* Hg₂ZnTe₃ in C2, +0.5% uniaxial strain along [100]: GGA-PBE electron band mass 0.23 m0
* TiMoS₂Te₂ in P6̄m2, +1.5% biaxial strain in the (0001) plane: LDA net magnetization 0.0 μB per atom
* WMo3N4 in C2/m, +4.5% shear strain between [100] and [010]: r²SCAN mean NN distance 2.133 Å, minimum first-shell coordination distance d_min of Mo 2.132 Å, maximum distance from Mo to its first-shell neighbors 2.241 Å
* ordered Hg₀.₅Zn₀.₅Se in P3m1: PET-MAD-S 1.6 (machine-learned potential) cell volume per atom 26 Å3/atom
* LiAuTaCl₆ in R3: rev-vdW-DF2 crystal density 4.785 g cm⁻³, mean NN distance 2.428 Å, a-axis lattice constant 6.421 Å, lattice parameter c 17.42 Å, average Ta-site bond length (6 nearest neighbors) 2.408 Å
* Nb₃MoO₆ in R3, +0.5% biaxial strain in the (0001) plane: r²SCAN out-of-plane strain normal to (0001) -0.459 %
* HfZrW₃Ti₃Si₈ in Pmm2, +2.4% biaxial strain in the (001) plane: GGA-PBE density of states within about 0.4 eV of the Fermi energy 0.550 states/eV per atom, ⟨σ∥⟩ (tension positive) 5.699 GPa
* Ga4As3P in Pmm2: PET-OMat-S (machine-learned potential) cell volume per atom 23 Å3/atom
* Zn₂Si₂C₃ in R3m: GGA-PBEsol cell volume per atom 11 Å3/atom
* ordered Mg₀.₂₅Hg₀.₇₅ in Pm3̄m: GGA-PBE density of states within about 0.2 eV of the Fermi energy 0.349 states/eV per atom, mean carrier speed at the Fermi energy 11.51 10⁵ m/s
* La₃GaN₄ in Pm3̄m: MACE-MPA-0 (machine-learned potential) ΔHf -0.8 eV atom⁻¹
* α-Ge₃N₄: PBE+D3 electron band mass 0.25 m0
* alpha-cristobalite SiO₂ in P4₁2₁2, +2.25% shear strain between [110] and [001]: r²SCAN lowest zone-center optical phonon frequency (negative if imaginary) 46.51 cm^-1
* YScGa₂N₄ in R3̄m: LDA electron band mass 0.30 m0
* GeTaCSn in P3m1: SevenNet-l3i5 (machine-learned potential) elastic constant C44 20.45 GPa, Poisson's ratio νH in the Hill approximation 0.401, vL (polycrystal) 3.835 km s⁻¹, aggregate shear-wave velocity VS 1.557 km s⁻¹, θD^el 195.4 K
* ordered Mg₀.₅Cd₀.₅Cl₂, isolated sheet: r²SCAN (remark: without LO-TO splitting) ω_max(Γ) 328 cm^-1
* GaAl5P2Sb4 in Cm, +4.5% uniaxial strain along [010]: GGA-PBEsol E(ε) − E(0) 13.50 meV per atom, uniaxial stress (+ tensile, − compressive) 3.632 GPa
* TiInP2 in P4/mmm: r²SCAN density of states within about 0.2 eV of the Fermi energy 0.526 states/eV per atom, mean carrier speed at the Fermi energy 5.102 10⁵ m/s
* Zr₄ZnGeC₂ in P6̄m2, -1.2% uniaxial strain along [11-20]: GGA-PBE lattice parameter c 14.14 Å, crystal density 6.493 g cm⁻³, mean NN distance 2.459 Å, minimum first-shell coordination distance d_min of C 2.290 Å, maximum distance from C to its first-shell neighbors 2.315 Å, mean transverse normal strain 0.344 %
* GeZnSnO4 in Pmma: RPBE (remark: doubtful: it includes the strain energy of another functional's geometry) ΔHf -1.1 eV atom⁻¹
* Nb₅MoN₆ in Amm2: r²SCAN (remark: doubtful: it includes the strain energy of another functional's geometry) ΔHf -1.2 eV atom⁻¹
* HfCr3N4 in Pm-3m: SevenNet-l3i5 (machine-learned potential) (remark: not the ground state) ΔHf -0.7 eV atom⁻¹
* MgZn₂O₃ in P6₃mc: GGA-PBE crystal density 4.560 g cm⁻³, mean NN distance 1.998 Å, a-axis lattice constant 3.294 Å, lattice parameter c 15.73 Å
* ordered Zn₂Sn₀.₅Si₀.₅O₄ in I4̄, -1% biaxial strain in the (110) plane: PET-OMat-S (machine-learned potential) (remark: without LO-TO splitting) ω_max(Γ) 837 cm^-1